First-principles data

- Rh8MgNa15F48 (P312): DFT (r2SCAN) (remark: the magnetic order is undecided) net spin moment 0.07 μB/atom